First-principles data

We ran PBEsol on Ag3Te2 in P4mm and found that its average DOS within approximately ±0.2 eV of the Fermi level is 0.458 states/eV per atom, its Hill shear modulus is 12.64 GPa, its polycrystalline Young's modulus (Hill) is 35.25 GPa, its second-order elastic constant C11 is 76.81 GPa, its second-order elastic constant C12 is 39.44 GPa and its second-order elastic constant C13 is 45.88 GPa. When KTaO₃ in Pm-3m is calculated with PBEsol (remark: doubtful: two programs disagree under PBEsol), the total (electronic + ionic) dielectric constant is 493.7. In the lab, it shows a static permittivity of 239 (cubic, 300 K). When TaNbMoRh in F-43m is calculated with PBEsol+DMFT, the computed VBM–CBM gap is 0.00 eV. We ran PBEsol on MgRh2Si in Fm-3m (remark: without LO-TO splitting) and found that its maximum zone-center phonon frequency (no LO-TO splitting) is 360 cm⁻¹. When ordered Ge₀.₇₅Sn₀.₂₅Te in R-3m is calculated with r²SCAN, the V/N is 28.0 Å3/atom. We ran r²SCAN on ordered PdIn₀.₅Al₀.₅ in P4/mmm and found that its V/N is 15.8 Å3/atom. When CsNaLiSb in R3m is calculated with PBEsol, the bulk modulus is 13 GPa. When TiMoS₃Se in P3m1 is calculated with r²SCAN, the average DOS within approximately ±0.2 eV of the Fermi level is 0.350 states/eV per atom. When Cd₃HgZn₂Te₆ in Cm (+3% (100) biaxial strain) is calculated with r²SCAN, the V/N is 33.6 Å3/atom. When SrGeF₆ in R-3 is calculated with PET-MAD-S 1.6 (machine-learned potential) (remark: without LO-TO splitting), the maximum zone-center phonon frequency (no LO-TO splitting) is 628 cm⁻¹. We ran rVV10 on HfZrTiTe₆ in P3m1 and found that its bulk modulus is 31 GPa. When SrCu2SiS4 in I-42m (+1.2% biaxial strain in the (001) plane) is calculated with r²SCAN, the V/N is 19.8 Å3/atom. We ran HSE06 on PbZn₃S₃Te in P3m1 and found that its computed minimum vertical band gap is 1.506 eV and its directional harmonic mean hole mass ⟨1/mh*⟩⁻¹ is 0.352 m₀. We ran vdW-DF2 on LiAuH2 in R-3m (-3% uniaxial strain along [11-20], other dimensions held) and found that its E_strained − E_unstrained is 2.027 meV atom⁻¹ and its axial stress under uniaxial loading (tensile positive) is -1.466 GPa. When MgTi2Au3 in P4/mmm is calculated with PBEsol, the average DOS within approximately ±0.2 eV of the Fermi level is 0.931 states/eV per atom, the spin polarization P close to the Fermi level is 3.31 % and the maximum spin magnetic moment on a single atom is 0.497 Bohr magnetons. When RbKMgH₄ in I4mm (at 10 GPa) is calculated with PBEsol+D4 (remark: without LO-TO splitting), the maximum zone-center phonon frequency (no LO-TO splitting) is 1579 cm⁻¹.